Computed values

amorphous SiO2 with 4.1 Si-CH3 per nm², aniline adsorbed, 1.45 nm² cell by r2SCAN+rVV10 (remark: one patch of a glass that a learned potential made; the slab may have a lower form) -> adsorption-induced change in cell dipole moment, positive with the positive end outward -0.17 e Å, ZPE correction to E_ads 0.03 eV, ΔS_ads^harm at 250 °C, 1 bar -167 J/(mol K)
clean W(110), H2O adsorbed on a full inhibitor layer of hexafluoroacetylacetone (enol) (bound by Hhfac → C5HO2F6* + ½ H2; 2.0 per nm²), surface cell area 1.48 nm² by r2SCAN+rVV10 -> adsorption-induced change in cell dipole moment, positive with the positive end outward 0.23 e Å, adsorbate-induced work function shift -0.29 eV, ZPE correction to E_ads 0.10 eV, ΔS_ads^harm at 250 °C, 1 bar -147 J/(mol K)
amorphous Si3N4 with 4.3 NH2 and 4.3 NH per nm², bis(acetylacetonato)dioxomolybdenum adsorbed, 2.33 nm² cell by r2SCAN+rVV10 (remark: one patch of a glass that a learned potential made; the slab has a lower form) -> adsorption-induced change in cell dipole moment, positive with the positive end outward 0.54 e Å, ZPE correction to E_ads 0.04 eV, ΔS_ads^harm at 250 °C, 1 bar -222 J/(mol K)
(111) face of TiN with a complete fluorine adlayer in the bulk-continuation nitrogen sites, H2 adsorbed, surface cell area 0.93 nm² by r2SCAN+rVV10 -> adsorption-induced change in cell dipole moment, positive with the positive end outward 0.00 e Å, adsorbate-induced work function shift 0.00 eV, ZPE correction to E_ads 0.03 eV, ΔS_ads^harm at 250 °C, 1 bar -45 J/(mol K)
bare Si0.5Ge0.5(100) slab whose surface dimers are buckled with p(2×2) periodicity, SiH2Cl2 adsorbed, surface cell area 1.22 nm² by r2SCAN+rVV10 (remark: a lower, reacted state exists; one random arrangement of the alloy) -> adsorption-induced change in cell dipole moment, positive with the positive end outward 0.13 e Å, ZPE correction to E_ads 0.01 eV, ΔS_ads^harm at 250 °C, 1 bar -145 J/(mol K)
non-crystalline Al2O3 with 7.2 surface OH groups per square nanometer, phenol adsorbed, surface cell area 1.11 nm² by r2SCAN+rVV10 (remark: includes a surface proton's move; one patch of a glass that a learned potential made; the slab has a lower form) -> adsorption-induced change in cell dipole moment, positive with the positive end outward 0.18 e Å, ZPE correction to E_ads 0.04 eV, ΔS_ads^harm at 250 °C, 1 bar -191 J/(mol K)
clean Ru(0001), bis(2,4-dimethylpentadienyl)ruthenium adsorbed, surface cell area 1.01 nm² by r2SCAN+rVV10 (remark: crowded by its periodic images; the adsorbed molecule has a nearly broken bond) -> adsorption-induced change in cell dipole moment, positive with the positive end outward 1.09 e Å, adsorbate-induced work function shift -2.00 eV, ZPE correction to E_ads -0.29 eV, ΔS_ads^harm at 250 °C, 1 bar -225 J/(mol K)